According to DFT-r2SCAN, TaTc in Pm-3m has an E_form of -0.6 eV per atom.
According to DFT-r2SCAN, ZnCuY in C2/m, #12 has an E_form of -0.3 eV per atom.